Calculations on rock-salt PbTe(001) (9.7 Å film) with WC yield a surface energy γ of 0.31 J/m^2.
Calculations on Au substituting for Hg in Cu3HgC (R-3m) (1 in 7) with PBE yield a density of states within about 0.4 eV of the Fermi energy of 0.312 states/eV per atom.